SrTiO3(001) (tetragonal, TiO2-terminated), starting from the bare surface, with 0.8 O per square nanometre exchanged for 2 Br apiece, reaction O(surface) + 2 HBr(g) → 2 Br(surface) + H2O(g), 1.21 nm² supercell by rev-vdW-DF2//r2SCAN+rVV10 (remark: not checked against measurements) -> avg. reaction energy, zero to current coverage -1.98 eV
amorphous Ga-Zn oxide (Ga:Zn = 2:1), Ga atom (with a share of the trapped electrons; neighbours O at 1.88, 1.98 and 2.03 Å; nearest metal Ga at 2.43 Å; 1.42 Å from the defect) at an O vacancy (charge 0; the missing O was bonded to 2 Ga and 1 Zn; nearest metals Ga at 1.4 Å, Ga at 1.7 Å, Zn at 2.3 Å, Ga at 3.1 Å and Ga at 3.1 Å) by LAK ΔSCF on r2SCAN geometries (remark: not checked against measurements; a learned potential made the glass) -> core-electron binding energy shift ΔCEBE of Ga 2p from the Ga mean in the defect-free film 0.05 eV
bixbyite In2O3, B_In, C2-symmetry In site, charge +3, N↑ − N↓ = 1, off-centre B, free carriers not scattering phonons, 1e20 cm⁻³ defects by HSE06 (partly with r2SCAN force constants) + T-matrix and Boltzmann transport (remark: the same calculation in r2SCAN missed its lab check on dopants that give free carriers; leaves out scattering by the defect's spin or reorientation) -> κL (300 K, defect mass perturbation only) 12.2 W/mK
the reaction Ru(dmbd)(CO)3(g) + 6 AlH3(N(CH3)3)(g) → RuAl6(s) + 6 N(CH3)3(g) + 2 CH3CHCH2(g) + 3 CO(g) + 8 H2(g), dmbd: 2,3-dimethylbutadiene by RPBE//rev-vdW-DF2 (remark: this method missed its lab check, putting depositions too far uphill) -> electronic energy of reaction -1.42 eV, ΔG at 200 °C with each gas at 1 bar -9.29 eV, ΔG at 300 °C with each gas at 1 bar -10.83 eV, ΔG at 400 °C with each gas at 1 bar -12.38 eV
hydroxylated rutile SnO2(110), with 4.7 terminal OH and 4.7 bridging OH per nm², etch step *Sn + *OH + HF(g) + HF(g) → *Sn-F + HF(g) + H2O(g) (HF turning OH into H2O, with a second HF as the proton's relay), 1.29 nm² cell by transition-state theory on rev-vdW-DF2//r2SCAN+rVV10 (remark: not checked against measurements; sensitive to the slab's thickness; the products lie above the transition state) -> log base 10 of the per-second reaction rate constant of the adsorbed species at 25 °C -1.5, log base 10 of the per-second reaction rate constant of the adsorbed species at 250 °C 4.2, log base 10 of the per-second reaction rate constant of the adsorbed species at 600 °C 7.1
the reactant complex of the gas-phase silylation MoF5 + SiH2Cl2 → Mo(SiHCl2)F4 + HF, doublet by ωB97X-D3(BJ) -> entropy change from the isolated reactants at 298 K and 1 bar -166.4 J/(mol K), Mo···Cl separation in the additional bonding contact between the reactants 2.65 angstrom, Mayer bond order for the additional inter-reactant Mo-Cl bond 0.43, q_Hirshfeld (first reactant fragment) -0.17 e, net spin population (α − β) on the first reactant moiety 0.99
polar orthorhombic (Pca21) ZrO2 with Ge on 3.12% of the cation sites and Sn on 3.12% of the cation sites, fully relaxed Zr30GeSnO64 supercell, one special quasi-random structure by DFT (PBEsol) -> tr(ε^S)/3 (static, relative) 26.7, static relative permittivity εr along the long axis a at constant strain 22.0, κ along b (static, fixed strain) 29.0, static dielectric constant along the polar c axis at fixed strain 29.2
amorphous GaZnO_x (Ga/Zn = 5/1), O atom (bonded to 3 Ga; 2.65 Å from the defect) at an O vacancy (charge 0; the missing O was bonded to 3 Ga; nearest metals Ga at 1.4 Å, Ga at 1.6 Å, Ga at 2.0 Å, Ga at 2.8 Å and Zn at 3.1 Å) by DFT (r2SCAN) (remark: such values missed their lab check; a learned potential made the glass) -> ¹⁷O quadrupolar coupling constant C_Q 5.68 MHz, EFG asymmetry parameter η 0.25
bare α-Al2O3(1-102) slab, etch step CH3Cl(g) → CH3 (on 1 O) + Cl (on 1 Al) (CH3Cl breaking its C-Cl bond), cell area 1.22 nm² by transition-state theory on RPBE//r2SCAN+rVV10 (remark: not checked against measurements) -> base-10 logarithm of the reaction rate in s⁻¹ per unoccupied site, starting from the gaseous reactant at 1 Torr and 250 °C -14.1, base-10 logarithm of the reaction rate in s⁻¹ per unoccupied site, starting from the gaseous reactant at 1 Torr and 600 °C -7.5
the reactant complex of the gas-phase protolysis W(OH)3Br2 + H2O → W(OH)4Br + HBr, doublet by PBE0-D3(BJ)//ωB97X-D3(BJ) (remark: not checked against measurements; strong spin-orbit coupling is left out) -> enthalpy relative to the separated reactants at 298 K -59.9 kJ/mol
arsenic vacancy with an added sulfur atom near the interface of Al2O3 deposited on cation-terminated In0.5Ga0.5As(001), 2.0 Å inside In0.5Ga0.5As from interface 1, the cation-terminated top In0.5Ga0.5As (001) surface capped by Al2O3 by DFT (r2SCAN) (remark: one site in one model; includes a wider rearrangement of the stack; not checked against measurements) -> dissociation energy for release of a free S atom, defect charge q = +1 in both initial and final states 5.30 eV, dissociation energy for release of a free S atom, defect charge q = 0 in both initial and final states 4.58 eV, dissociation energy for release of a free S atom, defect charge q = -1 in both initial and final states 3.94 eV, S binding energy Eb (free-atom reference, EF at the In0.5Ga0.5As VBM, positive = bound) 5.30 eV, S binding energy relative to the gas-phase atom (positive when bound, EF midway between the VBM and CBM of In0.5Ga0.5As) 5.30 eV, sulfur binding energy referenced to the isolated atom in the n-type limit (Fermi energy at the CBM of In0.5Ga0.5As, positive if favorable) 5.30 eV
amorphous InGaO_x (In/Ga = 1/2), Ga atom (neighbours O at 1.83, 1.88 and 1.91 Å; H at 1.52 Å; nearest metal Ga at 3.09 Å; 1.52 Å from the defect) at interstitial H (charge -1; as H on metal; nearest metals Ga at 1.5 Å, Ga at 2.8 Å, Ga at 3.0 Å, Ga at 3.3 Å and In at 3.4 Å) by DFT (r2SCAN) (remark: not checked against measurements; a learned potential made the glass; usually not the lowest form at this charge; without the cell's charged background, about 0.2 eV higher per unit of positive charge; with the core hole its sign may differ) -> initial-state Ga 1s core-level shift (CLS) from the mean Ga binding energy in the defect-free film -0.31 eV, change in the atom's initial-state Ga 1s binding energy on introducing the defect -0.47 eV
Mo at the [1-10]-tilt Σ11 (113) symmetric grain boundary in fcc Rh, Rh-site substitution, solute areal density 8.35 nm⁻² by r2SCAN + Landauer transport (remark: this method missed its lab check on pure metals' clean boundaries; the solute hardly binds there; the solute's site lies off the boundary plane; may not be converged) -> additional specific resistance due to the solute 0.299 fΩ m², RA product 0.493 fΩ m², mean electron reflection probability 53.7 %, Landauer conductance per unit area 1.090 ×10¹⁵ S/m²
TaF5 adsorbed on Si-terminated TaSi2(10-12) precovered with 15.7 Si per nm², 1.53 nm² cell by rev-vdW-DF2 (remark: the surface itself rearranges; the layer rearranges into a lower form than its reference; an adsorbed state may be short-lived; the layer has a lower arrangement that the search missed; the layer is metastable) -> q_Bader(ads) -0.56 e, work function shift upon adsorption 0.26 eV, highest harmonic vibrational frequency of the adsorbate 694 1/cm
amorphous In-Ga-Zn oxide (In:Ga:Zn = 2:1:3), H atom (neighbours Zn at 1.55 Å (which has 3 O), Zn at 1.75 Å (4 O), Zn at 1.92 Å (4 O); nearest O at 2.13 and 2.72 Å) at interstitial H (charge -1; as H on metal; nearest metals Zn at 1.5 Å, Zn at 1.8 Å, Zn at 1.9 Å, Zn at 2.9 Å and Zn at 3.4 Å) by DFT (r2SCAN) (remark: such values missed their lab check, which had only other elements; a learned potential made the glass; usually not the lowest form at this charge; includes a lasting rearrangement of the glass) -> quadrupolar coupling C_Q(²H) 0.087 MHz, EFG asymmetry parameter η 0.35
the gas-phase abstraction Pt(CH3)2(cod) + O → Pt(CH2)(CH3)(cod) + OH, cod: 1,5-cyclooctadiene by ωB97X-D3(BJ) -> length of the reacting C–H bond in the first reactant 1.10 angstrom, Mayer bond order of the first reactant's reacting carbon–hydrogen bond 0.96, q_Hirshfeld(Pt) in the first reactant 0.36 e, reaction-centre C charge in the first reactant by Hirshfeld partitioning -0.27 e